Q: What does rev-vdW-DF2//r2SCAN+rVV10 give for the removal of one surface atom as Ni(g) on initially bare Ni(111), after adsorbing 19.2 Cl per nm² (0.62 nm² cell) (remark: not checked against measurements; a lower structure may exist; a rebuilt layer, which a real surface needn't reach; an upper bound; its electronic state is in doubt)?
A: The lowest removal energy found among the sites, with any ligands supplied by the surface is 4.31 eV.

Task: estimate the HSE06 on r2SCAN geometries result for an H atom (of a hydroxyl; nearest O at 0.985 and 1.70 Å; its O has Ga at 1.91 Å (which has 5 O), Ga at 2.03 Å (5 O), In at 2.63 Å (7 O)) at interstitial H (charge -1; as a hydroxyl; nearest metals Ga at 2.5 Å, Ga at 2.5 Å, Ga at 2.5 Å, In at 2.5 Å and Ga at 3.1 Å) in amorphous In-Ga oxide (In:Ga = 1:1) (remark: such values missed their lab check, which had only other elements; a learned potential made the glass; metals trap two of the electrons, and in HSE06 such forms are almost never as stable as charge +1; includes a lasting rearrangement of the glass).
Answer: ²H quadrupolar coupling constant (C_Q) 0.227 MHz and EFG asymmetry parameter η 0.07